Calculations on fragmentation of a free Pt(O₂CH) molecule into Pt⁺ + O₂CH⁻ by inelastic electron scattering with ωB97M-V//ωB97X-D3(BJ) (remark: not checked against measurements; includes a large, rough spin-orbit shift) yield a thermodynamic threshold (T = 0 K) of 8.29 eV.
With DD-RSH-CAM, we obtain for Li on Si's site in diamond cubic Si (space group Fd-3m) a r_min(Li–Si), charge state q = -2 of 2.33 Å and an off-centre displacement of the Li atom at charge -2 of 0.34 Å.
Calculations on an In atom (neighbours O at 1.99, 2.03, 2.07 and 2.15 Å; nearest metal Ga at 2.90 Å; 4.58 Å from the defect) at an O vacancy (charge +1; the missing O was bonded to 1 In, 1 Ga and 1 Zn; nearest metals Zn at 1.9 Å, In at 2.1 Å, Ga at 2.1 Å, Ga at 3.1 Å and Zn at 3.7 Å) in low-density amorphous structure of InGaZnO₄ at 4.75 grams per cubic centimetre with r2SCAN (remark: not checked against measurements; a learned potential made the glass; this method's Ga and In couplings were 30 to 70% too small in two measured radicals; the isotropic part lacks core polarization; this form is never the stable one in HSE06) yield a ¹¹⁵In isotropic hyperfine coupling constant of 39.1 MHz, a principal ¹¹⁵In hyperfine coupling constant of least magnitude of 36.5 MHz, an intermediate-magnitude principal value of the ¹¹⁵In hyperfine tensor of 37.7 MHz and a principal ¹¹⁵In hyperfine coupling constant of greatest magnitude of 43.1 MHz.
With r2SCAN, we obtain for an O atom (neighbours Ga at 1.89 Å (which has 4 O), In at 2.14 Å (5 O), In at 2.26 Å (5 O), Zn at 2.28 Å (4 O); 2.5 Å from the defect) at an O vacancy holding one H (charge +1; as H on metal; the missing O was bonded to 2 In, 1 Ga and 1 Zn; nearest metals In at 2.1 Å, Zn at 2.2 Å, In at 2.2 Å, Ga at 2.4 Å and In at 3.6 Å) in amorphous InGaZnO_x (In/Ga/Zn molar ratio 10/1/1) (remark: such values missed their lab check; a learned potential made the glass) a ¹⁷O QCC (C_Q) of -3.11 MHz and a η (EFG) of 0.53.
Calculations on rhombohedral Ir₂La₃ (space group #148) (cell and coordinates from the r²SCAN meta-GGA) with PBEsol + Boltzmann transport with a constant mean free path (remark: not checked against measurements; the structure isn't fully relaxed) yield an orbital magnetoresistance with the field perpendicular to the current (three-axis average, field × mean free path = 100 T nm) of 5.9 %, an orbital magnetoresistance with the field perpendicular to the current (three-axis average, field × mean free path = 1000 T nm) of 120 %, a relative resistivity change from orbital motion in a longitudinal magnetic field, averaged over three axes at Bℓ = 100 T nm of 3.6 % and a relative resistivity change from orbital motion in a longitudinal magnetic field, averaged over three axes at Bℓ = 1000 T nm of 62 %.
With RPBE//r2SCAN+rVV10, we obtain for the reaction O-H* + Sn(tBu)(NMe2)3 → O-Sn(tBu)(NMe2)2* + HNMe2 (first ligand exchange) on α-cristobalite SiO2(101) with 4.9 single silanols per nm² (1.63 nm² cell) (remark: not checked against measurements) an energy of adsorption before reaction, with negative values for bound states of -0.02 eV, a net reaction energy including product desorption, from separated reactants to separated products of -0.65 eV, an E_rxn at the most stable site found (separated products vs. separated reactants) of -0.60 eV, a reaction energy ΔE, separated reactants → adsorbed products (before desorption) of 0.05 eV and an energy cost of desorbing the gaseous product from the surface of -0.71 eV.
With ωB97M-V//ωB97X-D3(BJ), we obtain for the electron-induced dipolar dissociation of gaseous SiH₂I₂ into I⁻ and SiH₂I⁺ (remark: not checked against measurements) a thermodynamic threshold (T = 0 K) of 7.68 eV.
With ωB97X-D3(BJ), we obtain for gaseous B(tBu)Cl2⁻ (doublet, anion of: (tert-butyl)dichloroborane) a Hirshfeld charge q(B) of -0.10 e, a net charge on the tert-butyl ligand from Hirshfeld population analysis of -0.37 e, a Hirshfeld partial charge on each chlorine atom of -0.27 e, a Hirshfeld spin density on B of 0.64, a Hirshfeld spin population on the tert-butyl ligand of 0.15 and a Hirshfeld atomic spin population of each Cl of 0.10.